compound & symmetry & case & method & remark & initial-state C 1s core-level shift (CLS) in binding energy vs. pristine bulk, mean over 3 atoms 2.4 Å from the defect centre [eV] & initial-state Si 2p core-level shift (CLS) in binding energy vs. pristine bulk, mean over 2 atoms 2.7 Å from the defect centre [eV] & Si 2p binding energy shift relative to defect-free bulk in the initial-state approximation (single atom 2.8 Å from the defect centre) [eV] & initial-state C 1s core-level shift (CLS) in binding energy vs. pristine bulk, mean over 4 atoms 3.3 Å from the defect centre [eV] & initial-state Si 2p core-level shift (CLS) in binding energy vs. pristine bulk, mean over 2 atoms 3.6 Å from the defect centre [eV] & initial-state Si 2p core-level shift (CLS) in binding energy vs. pristine bulk, mean over 2 atoms 3.8 Å from the defect centre [eV] \\
\hline
4H-SiC & #186 & gallium on the silicon site adjacent to sulfur on the carbon site (GaSi–SC), 4H, Q = +1, Si–C bonds of 1.89–1.90 Å (4 bonds) at the Si site and 1.89 Å (4 bonds) at the C site & r²SCAN & such values missed their lab check & 0.04 & 0.97 & 1.02 & 0.58 & 0.14 & 0.14 \\